DFT results

Crystal	Symmetry	Method	Result
Ba4PdAg3	Pmm2	DFT-r2SCAN	permittivity at 633 nm (ε1) -2.3; permittivity at 633 nm (ε2) 10
Ni1 P1 Zn1	F-43m	DFT-r2SCAN	interband ε2 (0.5 eV) 20; interband ε2 (0.75 eV) 5.6; interband ε2 (1 eV) 3.1; interband ε2 (1.25 eV) 2.2; interband ε2 (1.5 eV) 1.7; interband ε2 (2 eV) 5.6